Simulation summary

α-cristobalite SiO2(101) with 4.9 single silanols per nm², band of the Si-O stretch of OH bonded to Hf and Si (one mode per cell) at the reacting site after the step O-H* + Hf(NEt2)4 → O-Hf(NEt2)3* + HNEt2, 1.6 nm² cell | GGA-PBEsol (remark: the product may have lower forms) | mean length of the stretching bonds: 1.657 Å
dimerized Si(100) slab (2×1 reconstruction, one terminal H per dimer atom), band of the C-C stretch of CH bonded to two C and Ru (mixed with the bend of CH bonded to two C and Ru; the 2nd highest in wavenumber of 3 such; one mode per cell) at the reacting site after the step Si-H* + Ru(EtCp)(dmpd) → Si-Ru(EtCp)* + Hdmpd (dmpd = 2,4-dimethylpentadienyl), A_cell = 1.2 nm² | r2SCAN+rVV10 (remark: the product may have lower forms) | mean length of the stretching bonds: 1.420 Å | Cartesian force constant between the bond's two atoms (along the bond): 29.6 eV/Å² | share of the named motion in the band: 49 %
amorphous InGaZnO4 with 6.9 OH/nm², band of the Ga-O stretch of OH bonded to Ga (one mode per cell) at the reacting site before the step O-AlCl2* + H2O → O-AlCl(OH)* + HCl (earlier: AlCl3 monomer binds at O-H and loses Cl as HCl), A_cell = 1.2 nm² | r2SCAN+rVV10 (remark: one small patch, and a learned potential made the glass) | mean length of the stretching bonds: 1.818 Å | Cartesian force constant between the bond's two atoms (along the bond): 16.8 eV/Å²
hydrogen-terminated germanium (111) with one hydrogen atom on every surface atom, band of the antisymmetric N-C stretch of CH3 bonded to N (3 modes per cell) at the reacting site after the step Ge-H* + Hf(NMe2)4 → Ge-Hf(NMe2)3* + HNMe2, A_cell = 1.2 nm² | r2SCAN+rVV10 (remark: the product may have lower forms) | mean length of the stretching bonds: 1.449 Å | Cartesian force constant between the bond's two atoms (along the bond): 20.4 eV/Å²
bare Mo(110), band of the symmetric Mo-C stretch of C bonded to three Mo, O and Ru (mixed with the antisymmetric Ru-C stretch of C bonded to three Mo, O and Ru; the lower in wavenumber of 2 such; one mode per cell) at the reacting site after the step Ru(dmbd)(CO)3 → Ru(dmbd)(CO)2* + CO* (dmbd = 2,3-dimethylbutadiene), 1.1 nm² cell | rev-vdW-DF2 (remark: the product may have lower forms) | mean length of the stretching bonds: 2.215 Å
β-Si3N4(0001) with 6.0 NH2 and 6.0 NH per nm², band of the antisymmetric N-H stretch of weakly hydrogen-bonded NH2 bonded to Si (one mode per cell) at the reacting site after the step N-HfCl3* + N2H4 → N-HfCl2(NHNH2)* + HCl (earlier: HfCl4 binds at N-H and loses Cl as HCl), 1.5 nm² cell | r2SCAN+rVV10 (remark: the product may have lower forms) | mean length of the stretching bonds: 1.010 Å | Cartesian force constant between the bond's two atoms (along the bond): 42.0 eV/Å² | hydrogen-bond length from H to Cl or N: 2.43 Å
pristine Rh(111), band of the antisymmetric Rh-O stretch of O bonded to three Rh (2 modes per cell) at the reacting site after the step OMe* → O* + CH3* (earlier: OMe is adsorbed alone), A_cell = 1.0 nm² | rev-vdW-DF2 (remark: the product may have lower forms) | mean length of the stretching bonds: 2.001 Å
hydroxylated (-111) face of monoclinic-phase HfO2 with singly coordinated OH at 2.3 nm⁻² and bridging OH at 2.3 nm⁻², band of the symmetric Si-Cl stretch of Cl bonded to Si (mixed with the Hf-O stretch of O bonded to Hf and Si; Si-Si stretch of Si bonded to three Cl and Si; the higher in wavenumber of 2 such; one mode per cell) at the reacting site after the step O-H* + Si2Cl6 → O-Si(SiCl3)Cl2* + HCl (SiCl3 = trichlorosilyl), A_cell = 1.3 nm² | rev-vdW-DF2 (remark: the product may have lower forms) | mean length of the stretching bonds: 2.070 Å